First-principles data

| compound | space group | method | imaginary dielectric function ε_2 (interband only) at 0.5 eV | imaginary dielectric function ε_2 (interband only) at 0.75 eV | imaginary dielectric function ε_2 (interband only) at 1 eV | imaginary dielectric function ε_2 (interband only) at 1.25 eV | imaginary dielectric function ε_2 (interband only) at 1.5 eV | imaginary dielectric function ε_2 (interband only) at 2 eV |
|---|---|---|---|---|---|---|---|---|
| PtRhHfSc | F-43m | DFT-r2SCAN | 21 | 19 | 8.9 | 6.4 | 10 | 4.9 |